DFT results

According to HSE06-D3(BJ)//r2SCAN+rVV10, a neutral Bi atom on Si's site in clean Si(001)-2×1, calculated in a cell of four dimers (1.18 nm² cell) (remark: r2SCAN+rVV10 missed its lab check; includes a rearrangement of the surface) has a segregation energy from the ninth atomic layer to the third atomic layer (under a dimer row) (negative if favourable) of -0.21 eV and a segregation energy from the ninth atomic layer to the fourth atomic layer (under a dimer row) (negative if favourable) of -0.34 eV.